1. CdI2-type HfTe$_{2}$, K substitutional on Hf, on 1 of 9 sublattice sites: PET-OMat-S (machine-learned potential) (remark: doubtful: it includes the strain energy of another functional's geometry) ΔE$_{sub}$ 2.7 eV
2. Ta$_{4}$Ga$_{2}$C, (100)-oriented film, approximately 7 Å thick, indexed in the ordered unit cell, with Nb on the outermost Ta sites: GGA-PBEsol E$_{vac}$ − E$_{F}$ 4.3 eV
3. tetragonal CdZn$_{4}$S$_{4}$Se (No. 119), (100) surface, 3.9 Å thick layer: PET-MAD-S 1.6 (machine-learned potential) surface formation energy 0.4 J/m2
4. trigonal BaLaNi$_{2}$As$_{2}$ (No. 164), (11$\bar{2}$0) surface, 4.1 Å thick layer: vdW-DF-C09 density of electronic states g(E) within roughly 0.2 eV on either side of the Fermi level 0.992 states/eV per atom
5. orthorhombic Ca$_{3}$SiO (No. 74), Zr substitutional on Ca (10-fold site), on 1 of 18 sublattice sites: r2SCAN+D3(BJ) (remark: doubtful: it includes the strain energy of another functional's geometry) ΔE$_{sub}$ 1.8 eV
6. Al4B2N2AsP3 (P1): r²SCAN theoretical electronic band gap 0.7 eV
7. monoclinic Ag$_{2}$Sn$_{3}$Se$_{8}$ (No. 12), (100) surface, 12.5 Å thick layer: r2SCAN+rVV10 E$_{vac}$ − E$_{F}$ 5.9 eV
8. hexagonal Hf$_{3}$Zr$_{3}$GaBi$_{2}$ (No. 189), (10$\bar{1}$0) surface, 19.7 Å thick layer: r²SCAN mean nearest-neighbor separation 2.843 Å, extent of the slab's atomic coordinates along the surface normal 17.93 Å, shortest interatomic distance 2.672 Å
9. orthorhombic TaMoRh$_{8}$ (No. 65): GGA-PBEsol density of electronic states g(E) within roughly 0.4 eV on either side of the Fermi level 1.126 states/eV per atom, Voigt–Reuss–Hill shear modulus 145.1 GPa, Young's modulus (Voigt–Reuss–Hill average) 371.5 GPa, highest Γ-point phonon frequency of the simulation cell 244.3 1/cm, excess enthalpy over a mechanical mixture of I4/mmm MoRh$_{4}$ and I4/mmm TaRh$_{4}$ -11.30 meV atom⁻¹, isotropic Poisson ratio (VRH) 0.280
10. tetragonal Ta$_{4}$VCrFe$_{2}$ (No. 123): PET-OMat-S (machine-learned potential) average volume per atom 15 Å3/atom
11. tetragonal Sr$_{2}$Ir$_{2}$GaGe (No. 99), In substitutional on Ge, on 1 of 4 sublattice sites: HSE03 density of electronic states g(E) within roughly 0.4 eV on either side of the Fermi level 0.400 states/eV per atom
12. monoclinic Au$_{3}$Ag$_{2}$Zn$_{2}$ (No. 12): MACE-MPA-0 (machine-learned potential) lowest zone-center optical phonon frequency (negative if imaginary) 36.96 1/cm
13. cubic CoV (No. 221), Fe substitutional on Co, on 1 of 16 sublattice sites: r²SCAN ΔE$_{sub}$ 0.5 eV
14. tetragonal TaPd$_{9}$Ga$_{2}$ (No. 123), neutral Ta vacancy, 48-site supercell: r2SCAN+SOC (remark: doubtful) density of electronic states g(E) within roughly 0.4 eV on either side of the Fermi level 0.567 states/eV per atom
15. tetragonal Cd$_{2}$HgTe$_{3}$ (No. 115), neutral Te antisite on the Hg site, 24-site supercell: HSE theoretical largest gap near E$_{F}$ 0.876 eV, theoretical gap between the highest occupied and lowest unoccupied levels 0.876 eV
16. cubic LiBa$_{2}$RuO$_{6}$ (No. 225), (110) surface, 5.6 Å thick layer: GGA-PBEsol theoretical electronic band gap 0.0 eV
17. orthorhombic Hf$_{2}$ZrIn$_{3}$ (No. 65), (010) surface, 6.6 Å thick layer: MACE-MPA-0 (machine-learned potential) surface formation energy 1.3 J/m2
18. SbSe$_{2}$, neutral Sb vacancy in a sheet, 48-site supercell: DFT-LDA (remark: doubtful) E$_{vac}$ − E$_{F}$ 5.6 eV
19. Ru3CoNi2 (Cm), (010) surface, 3.9 Å film: GGA-PBEsol theoretical electronic band gap 0.0 eV
20. rhombohedral ZrTi$_{4}$N$_{2}$ (No. 166): r2SCAN+rVV10 density of electronic states g(E) within roughly 0.4 eV on either side of the Fermi level 0.866 states/eV per atom
21. monoclinic HfPt$_{3}$S$_{8}$ (No. 12), Al substitutional on Pt (site 2 of 2), on 1 of 9 sublattice sites: rVV10 theoretical largest gap near E$_{F}$ 0.396 eV, theoretical gap between the highest occupied and lowest unoccupied levels 0.000 eV
22. orthorhombic HfTi$_{3}$C$_{2}$N$_{2}$ (No. 47), O substitutional on N (next to 2 Hf and 4 Ti), dopant: O, 12.5%: GGA-PBEsol density of electronic states g(E) within roughly 0.4 eV on either side of the Fermi level 0.283 states/eV per atom
23. CdHgSSe (Cm), neutral S vacancy (site 2 of 4), 32-atom cell, from the pure elements: GGA-PBEsol formation energy E$_{f}$ 1.7 eV
24. RhCo2Ni2Al5 (P4/mmm), (110) surface, 6.1 Å film: HSE density of electronic states g(E) within roughly 0.2 eV on either side of the Fermi level 0.291 states/eV per atom, maximum site-projected spin moment 1.578 μ_B